Compound; Case; Theory; Remark; Result
tetragonal MoSi2(110)/TiN(111) CSL heterointerface (Ti-terminated TiN) with interstitial F; site of lowest segregation energy, one solute atom per 0.71 nm², near-coincidence match of 4:9 surface cells, in-plane rotation 0.1°, misfit accommodated by straining TiN 0.9% and 0.6%; DFT (r2SCAN); an idealized interface, with no sites tried inside the TiN; "distance from the F solute to the nearest Ti atom 2.01 angstrom; distance from the F solute to the nearest Mo atom 2.08 angstrom; distance from the F solute to the nearest N atom 2.52 angstrom; distance from the F solute to the nearest Si atom 2.56 angstrom; Bader charge of the F solute -0.82 e; V_Voronoi of the F solute 10.0 Å3"
interstitial F at the metastable form of the coincidence interface of C54 TiSi2(001) with N-terminated wurtzite AlN(000-1); most stable site, one solute atom per 0.79 nm², matched at 4:9 surface cells, rotated by 0.1°, AlN strained by 2.5% and 1.9%, with a the shortest axis and c the longest; DFT (r2SCAN); "an idealized interface, with no sites tried inside the AlN; the clean interface may be only metastable"; "distance from the F solute to the nearest Ti atom 1.99 angstrom; distance from the F solute to the nearest Al atom 2.40 angstrom; distance from the F solute to the nearest Si atom 2.45 angstrom; distance from the F solute to the nearest N atom 2.63 angstrom; Bader charge of the F solute -0.83 e; Hirshfeld magnetic moment of the F solute 0.00 μ_B"
interstitial F at the coincidence interface of C54 TiSi2(001) with Ti-terminated TiN(111); most stable site, one solute atom per 1.38 nm², matched at 7:19 surface cells, rotated by 4.2°, TiN strained by -3.1% and -3.6%, with a the shortest axis and c the longest; DFT (r2SCAN); "an idealized interface, with no sites tried inside the TiN; may not be fully relaxed; the host has moments that may be an artifact; the interface was relaxed in a higher electronic state"; "distance from the F solute to the nearest Ti atom 2.06 angstrom; distance from the F solute to the nearest Si atom 2.75 angstrom; distance from the F solute to the nearest N atom 2.83 angstrom; Bader charge of the F solute -0.86 e; Hirshfeld magnetic moment of the F solute 0.02 μ_B; V_Voronoi of the F solute 12.8 Å3"